Computed values

Calculations on Ca2LaPt2PdGa3 (space group Amm2) with HSE12 yield a theoretical band gap of 0.0 eV.

Calculations on LaIrH6 (space group R-3m) (in the LaCrH6 lattice) with hybrid DFT (HSE06) yield a theoretical band gap of 3.5 eV.

Calculations on NOClF4 (space group I4cm) with r2SCAN50 yield a theoretical band gap of 7.6 eV.

Calculations on PbZrO3 (space group R-3) with PBE0-1/3 yield a theoretical band gap of 5.2 eV.